Simulation summary

Task: estimate the DFT (r2SCAN) result for LiMg<sub>3</sub>Mn<sub>2</sub>Te<sub>6</sub> (No. 115) (remark: the magnetic order is undecided).
Answer: total magnetic moment per atom 0.75 Bohr magnetons per atom

Q: What does DFT-PBE give for CsHgPO<sub>4</sub> (No. 82)?
A: The volume is 19.6 Å³/atom.